First-principles data

r2SCAN+rVV10 predicts that ScZnSi [P-6m2] has a net spin moment of 0.00 μ_B/atom.
r2SCAN+rVV10 gives TiP2S6 [Fdd2] a net spin moment of 0.00 μ_B/atom.
r²SCAN predicts that V6OsGe [Pm-3] has a net spin moment of 0.00 μ_B/atom.
r2SCAN+rVV10 gives Li2CuAs [Cmcm] a net spin moment of 0.00 μ_B/atom.
r2SCAN+rVV10 predicts that BaIn2Te4 [Cccm] has a net spin moment of 0.00 μ_B/atom.
r2SCAN+rVV10 predicts that RbMgI3 [P63/mmc] has a net spin moment of 0.00 μ_B/atom.
r²SCAN gives Ir5Zn2B2As [P4/mbm] a net spin moment of 0.00 μ_B/atom.
GGA-PBE gives KTe3 [Cmcm] a net spin moment of 0.00 μ_B/atom.
HSE gives MgAl2O4 spinel [Fd-3m] a net spin moment of 0.00 μ_B/atom.
rev-vdW-DF2 predicts that Bi2GeTe4 [R3m] has a net spin moment of 0.00 μ_B/atom.
r²SCAN gives 1T-HfTe2 [P-3m1] a net spin moment of 0.00 μ_B/atom.
r2SCAN+rVV10 gives CaYAlO4 [I4mm] a net spin moment of 0.00 μ_B/atom.
r2SCAN+rVV10 gives NaTlB2S6 [P-1] a net spin moment of 0.00 μ_B/atom.
r2SCAN+rVV10 predicts that BaMgBi2 [P21/m] has a net spin moment of 0.00 μ_B/atom.
GGA-PBEsol gives LiZnGe [P4/nmm] a net spin moment of 0.00 μ_B/atom.
r2SCAN+D4 predicts that (NO2)BrF6 [R-3] has a net spin moment of 0.00 μ_B/atom.